Computed values

We ran RPBE on the (30-31)[1-210] symmetric tilt grain boundary in hcp Re (remark: the same calculation in r2SCAN missed its lab check; may depend on the cell's size) and found that its γ<sub>GB</sub> is 1.462 J/m².

When initially bare Si0.5Ge0.5(100), with buckled dimers (p(2×2)), after adsorbing 1.6 Br per nm² (1.23 nm² cell) is calculated with r2SCAN+rVV10 (remark: from a provisional projection; one random arrangement of the alloy), the mean ICOHP per Br–Si bond, added Br with 1 Si neighbours is -6.06 eV and the mean bromine–silicon bond order (ICOBI) for added bromine bound to 1 Si is 0.89.

When an In atom (neighbours O at 2.09, 2.14, 2.15, 2.18 and 2.31 Å; nearest metal Ga at 3.06 Å; 2.05 Å from the defect) at an O vacancy (charge +1; the missing O was bonded to 2 In and 1 Zn; nearest metals In at 2.0 Å, In at 2.1 Å, Zn at 2.1 Å, Ga at 2.9 Å and Zn at 3.4 Å) in a-InGaZnO<sub>4</sub> (cooling rate 3 K/ps) is calculated with LAK on r2SCAN geometries (remark: a learned potential made the glass; this form is never the stable one in HSE06), the atomic s spin population ρ<sub>s</sub> in the PAW sphere is 0.030 electrons, the p component of the local spin magnetization in the PAW sphere is 0.023 electrons and the d-orbital spin population in the atom's PAW sphere is 0.008 electrons.

We ran rev-vdW-DF2 on the reaction Ru(PhEt)(chd)(g) + 1/9 (CH3)3CNH2(g) → Ru(s) + 43/9 CH3CCH(g) + 1/9 HCN(g) (PhEt: ethylbenzene, chd: 1,3-cyclohexadiene) (remark: this method missed its lab check, putting depositions too far uphill) and found that its ΔE<sub>elec</sub> of reaction is 8.32 eV, its reaction free energy at 200 °C with each gas at 1 bar is 4.29 eV, its reaction free energy at 300 °C with each gas at 1 bar is 3.55 eV and its reaction free energy at 400 °C with each gas at 1 bar is 2.81 eV.

We ran PBEsol on r2SCAN geometries on amorphous TiSi with one Ti atom replaced by Mo (mean over sites) (remark: not checked against measurements; a learned potential made the glass) and found that its substitutional formation energy referenced to bulk Mo and bulk Ti is 0.78 eV.

When the reaction CH2C(O)CHCHCHCH* → CH2C(O)CHCCHCH* + H* on Rh(111) is calculated with harmonic transition-state theory on r2SCAN+rVV10//rev-vdW-DF2 (remark: the same calculation in rev-vdW-DF2 missed its lab check on barriers; the slab's lower magnetic state isn't used), the 200 °C forward rate constant, log10(k/s⁻¹) is 10.2, the 300 °C forward rate constant, log10(k/s⁻¹) is 10.8, the 400 °C forward rate constant, log10(k/s⁻¹) is 11.1 and the log10 of the reverse rate constant in s⁻¹ at 300 °C, per site at unit coverages is 7.9.

When the reaction O-H* + MoO2Cl2 → O-MoO2Cl* + HCl at a full inhibitor layer of methanesulfonic acid (bound by MeSO3H + OH* → CH3SO3* + H2O; 3.6 per nm²), less one molecule per cell, on amorphous Al2O3 with 7.2 OH per nm² (1.11 nm² cell, gas at 10 Pa) is calculated with transition-state theory on optB88-vdW//r2SCAN+rVV10 (remark: not checked against measurements; one patch of a glass that a learned potential made; the slab has a lower form; with estimated vibrations), the log10 of the net rate per site in s⁻¹ at 250 °C, for this reaction in the absence of competing ones is -0.1, the log10 of the net rate per site in s⁻¹ at 400 °C, for this reaction in the absence of competing ones is -0.2 and the log10 of the net rate per site in s⁻¹ at 550 °C, for this reaction in the absence of competing ones is -0.2.

When T2-Mo<sub>5</sub>SiB<sub>2</sub> (r2SCAN structure) is calculated with HSE06 + Boltzmann transport with a constant relaxation time (remark: the same calculation in r2SCAN missed its lab check on Hall coefficients for a constant mean free path), the ordinary Hall coefficient R<sub>0</sub> at 295 K in a weak field parallel to a (negative for electron-like carriers) is -0.754 ×10⁻¹⁰ m³/C, the low-field ordinary R<sub>H</sub> (295 K, H ∥ c) is -3.02 ×10⁻¹⁰ m³/C and the direction-averaged ordinary low-field Hall coefficient R<sub>H</sub> at 295 K (negative for electrons) is -1.51 ×10⁻¹⁰ m³/C.

When gaseous BHEt (name: ethylhydridoboron) is calculated with ωB97X-D3(BJ), the zero-point vibrational energy is 2.008 eV.

We ran RPBE on rescaled PBEsol geometries on the (5 -1 1) surface of NiAl (Pm-3m) (unreconstructed, vicinal to Al-ended (100), lowest-energy edge termination in PBEsol at midway chemical potentials, whose least coordinated atom is Al with 7 neighbours, with 1 fewer Al atom per period than the crystal and its terraces would have) (remark: not checked against measurements) and found that its surface energy per unit area (chemical potentials midway between the pure elements' limits) is 1.87 J/m².

We ran rev-vdW-DF2 on the dissociation step H<sub>2</sub>(ad) → 2 H(ad) on tetragonal MoSi<sub>2</sub>(112) with Si termination and 9.7 × 10¹⁴ preadsorbed H atoms per cm² (1.24 nm² cell) (remark: not checked against measurements; the surface itself rearranges) and found that its surface reaction energy ΔE, each adsorbate in its own cell is 0.09 eV.

We ran ωB97M-V/SMD//B3LYP-D4 on aqueous-phase Si–H bond breaking induced by OH⁻ in the Si(GeH<sub>3</sub>)F<sub>2</sub>–H cluster representing SiGe (3 further explicit waters, etchant at 1 mol/L, associative path) (remark: this method missed its lab check; in ωB97M-V/SMD it lies below a neighboring minimum, so is no barrier from that side) and found that its Gibbs free energy of TS3 (2 H transfers) relative to the separated reactants at 25 °C is 13.2 kJ/mol.

When SiH<sub>2</sub>Cl<sub>2</sub> adsorbed on bare TiSi<sub>2</sub>(001), Strukturbericht type C54 (coverage 0.64 per nm², reacted: split into SiH2 (on Si and Ti) and 2 × Cl (on Ti), 2 Si-Cl bonds opened) is calculated with rev-vdW-DF2 (remark: not checked against measurements; the thin slab distorts; the surface is metastable, as it has a lower form; other products may be lower), the reactive adsorption energy relative to the gas-phase molecule (negative = exothermic) is -3.21 eV.

When a free-standing 1.74 nm thick (112) film of TaP (#109) (16 atomic layers, unlike faces with the top one Ta-terminated) is calculated with RPBE on rescaled r2SCAN geometries (remark: this method missed its lab check on elements' work functions), the average work function of the top and bottom surfaces is 3.99 eV.

When TiSrO<sub>3</sub> (#221) (cubic perovskite structure, in tension along [100], other stresses relaxed) is calculated with r²SCAN (remark: in r2SCAN the structure is unstable, or nearly so, even before it's strained; on a k-mesh that may miss the band edges), the calculated band gap at 27.5% tensile strain is 1.59 eV and the calculated band gap at 30% tensile strain is 1.55 eV.

When a Ti–vacancy defect pair (Ti<sub>Hf</sub>–V<sub>O</sub>) in monoclinic HfO<sub>2</sub> (#14) (charge -1, spin 1/2, on the O site with 3 Hf at a mean 2.08 Å, about C1 symmetry) is calculated with r2SCAN on HSE06 geometries, the sum of Hf atomic spin populations is -0.11 electrons, the sum of O atomic spin populations is 0.07 electrons and the sum of Ti atomic spin populations is 1.03 electrons.